With EAM (force field), we obtain for Mg<sub>2</sub>CuAl [#194] (remark: without LO-TO splitting) a highest phonon wavenumber at q = 0 (without LO–TO splitting) of 306 cm^-1.
Calculations on HfAgZn [#107] with PET-OMAD-S (machine-learned potential) (remark: without LO-TO splitting) yield a highest phonon wavenumber at q = 0 (without LO–TO splitting) of 182 cm^-1.
Calculations on K<sub>2</sub>AgNiBr<sub>6</sub> [#148] with GGA-PBEsol (remark: without LO-TO splitting) yield a highest phonon wavenumber at q = 0 (without LO–TO splitting) of 220 cm^-1.
With PET-MAD-S 1.6 (machine-learned potential), we obtain for Rh<sub>2</sub>Pt<sub>7</sub> [#162] (remark: without LO-TO splitting) a highest phonon wavenumber at q = 0 (without LO–TO splitting) of 181 cm^-1.
Calculations on Cu<sub>4</sub>Zn<sub>4</sub>Al [#139] with PET-MAD-S 1.6 (machine-learned potential) (remark: without LO-TO splitting) yield a highest phonon wavenumber at q = 0 (without LO–TO splitting) of 287 cm^-1.
With GGA-PBEsol, we obtain for Pd4Te [P-421c] (remark: without LO-TO splitting) a highest phonon wavenumber at q = 0 (without LO–TO splitting) of 229 cm^-1.
Calculations on Ti3Mo2Al [P4/mmm] with PET-OMat-S (machine-learned potential) (remark: without LO-TO splitting) yield a highest phonon wavenumber at q = 0 (without LO–TO splitting) of 303 cm^-1.
With GGA-PBEsol, we obtain for Sc<sub>2</sub>SbTe [#123] (remark: without LO-TO splitting) a highest phonon wavenumber at q = 0 (without LO–TO splitting) of 223 cm^-1.
Calculations on Sc<sub>2</sub>InS [#166] with MACE-MPA-0 (machine-learned potential) (remark: without LO-TO splitting) yield a highest phonon wavenumber at q = 0 (without LO–TO splitting) of 307 cm^-1.
With GGA-PBEsol, we obtain for Ca<sub>3</sub>CuIn<sub>3</sub>Si<sub>2</sub> [#189] (remark: without LO-TO splitting) a highest phonon wavenumber at q = 0 (without LO–TO splitting) of 262 cm^-1.
Calculations on SrInAlGe<sub>2</sub> [#156] with PET-MAD-S 1.6 (machine-learned potential) (remark: without LO-TO splitting) yield a highest phonon wavenumber at q = 0 (without LO–TO splitting) of 265 cm^-1.
Calculations on RbAgF<sub>2</sub> [#166] with GGA-PBEsol (remark: without LO-TO splitting) yield a highest phonon wavenumber at q = 0 (without LO–TO splitting) of 482 cm^-1.